Compound; Symmetry; Method; σ_abs/V for a small spherical nanoparticle in water at λ = 400–700 nm [μm²/μm³]; σ_abs/V for a small spherical nanoparticle in water at λ = 700–1350 nm [μm²/μm³]
rhombohedral BaMgAg2; R-3m; r²SCAN; 41; 5.8